First-principles data

hexagonal La2O3 [P-3m1], Si(La)-O(i) pair, in its lowest form at each charge / r2SCAN meta-GGA (remark: the pair may not be bound; not checked against measurements) / charge-state +1 relaxation volume, Fermi level pinned to the valence band edge: 10.7 Å³ / defect relaxation volume in charge state +1 at E_F = E_CBM: 11.0 Å³ / rate of change of the formation energy with equibiaxial tensile strain in (001), charge +1, Fermi level at the top of the valence band: 214 meV/% / minimum ∂E_form/∂ε over orientations, uniaxial tension along [100] with lateral relaxation, charge state +1, Fermi level at E_v: -23 meV/% / formation energy change per unit tensile strain under [100] uniaxial stress, highest value over orientations, q = +1, E_F at the valence band maximum: 73 meV/%
cubic diamond (C), N(C)-C(i) pair, in its lowest form at each charge / HSE06 hybrid DFT / defect relaxation volume for q = 0: 9.7 Å³ / minimum dE_f/dε over defect orientations for biaxial tensile strain in the (001) plane, charge state 0: -694 meV/% / biaxial strain coefficient of the defect formation energy ((001) plane, tensile positive), highest value over all orientations, charge state 0: -112 meV/% / strain derivative of the defect formation energy for uniaxial stress along [110] (tensile strain positive), charge state 0, minimum over defect orientations: -344 meV/% / highest slope of formation energy vs. tensile strain among defect orientations, uniaxial stress along [110], charge 0: -45 meV/%
alpha-MoSi2, Mn(Mo) center / DFT (PBEsol) (remark: not checked against measurements) / defect relaxation volume: -5.0 Å³ / site-projected magnetic moment at the solute, μ_solute: 0.0 μB / total magnetization change on defect formation: 0.0 μB / strain derivative of the formation energy under tensile biaxial strain in the (001) plane: 83 meV/% / dE_f/dε (uniaxial stress ∥ [100], tensile ε > 0): 31 meV/%
cubic Sc2O3, N(O) center, in its lowest form at each charge / DD-r2SCAN (remark: not checked against measurements) / charge-state +2 relaxation volume, Fermi level pinned to the valence band edge: 5.2 Å³ / defect relaxation volume in charge state +2 at E_F = E_CBM: 7.8 Å³
rock-salt TiN [Fm-3m], vacancy of N / r2SCAN meta-GGA (remark: not checked against measurements) / defect relaxation volume: -0.5 Å³ / strain derivative of the formation energy under tensile biaxial strain in the (001) plane: 14 meV/% / dE_f/dε (uniaxial stress ∥ [100], tensile ε > 0): 6 meV/%
Co [Fm-3m], Fe(Co) center / DFT (PBEsol) (remark: the same calculation in RPBE missed its lab check) / defect relaxation volume: 0.9 Å³ / strain derivative of the formation energy under tensile biaxial strain in the (111) plane: -19 meV/% / dE_f/dε (uniaxial stress ∥ [100], tensile ε > 0): -4 meV/%
HfZrO4 [Pc], Cr(i) center, an ordered alloy, in the lowest form on its migration path / DFT (PBEsol) (remark: a rival form or path lies close; not checked against measurements) / charge-state +3 relaxation volume, Fermi level pinned to the valence band edge: 16.5 Å³ / defect relaxation volume in charge state +3 at E_F = E_CBM: 23.2 Å³
3C-SiC, P(Si)-V(C) pair, in its lowest form at each charge / r2SCAN meta-GGA (remark: not checked against measurements) / charge-state +2 relaxation volume, Fermi level pinned to the valence band edge: -1.1 Å³ / defect relaxation volume in charge state +2 at E_F = E_CBM: -2.0 Å³ / rate of change of the formation energy with equibiaxial tensile strain in (001), charge +2, Fermi level at the top of the valence band: 22 meV/% / minimum ∂E_form/∂ε over orientations, uniaxial tension along [110] with lateral relaxation, charge state +2, Fermi level at E_v: -33 meV/% / formation energy change per unit tensile strain under [110] uniaxial stress, highest value over orientations, q = +2, E_F at the valence band maximum: 56 meV/%